the reaction Ni(CO)4* → Ni(CO)3* + CO* on Al/Ni-terminated NiAl(110) precovered with 6.4 CO per nm² (0.94 nm² of surface per periodic cell) was studied in optB88-vdW//rev-vdW-DF2 (remark: the same calculation in rev-vdW-DF2 missed its lab check on clean surfaces' barriers; it binds differently on the clean surface), where its change in transition-state energy from the clean surface, with both energies relative to the gas equals 0.33 eV.